First-principles data

Calculations on the point defect Pd_{i} in CuAu-ordered Ga0.5Al0.5As (P-4m2) (atomically ordered alloy) with DD-RSH-CAM yield a distance between Pd and its nearest neighbor Al in the +1 charge state of 2.57 angstrom and a distance between Pd and its nearest neighbor As in the 0 charge state of 2.57 angstrom.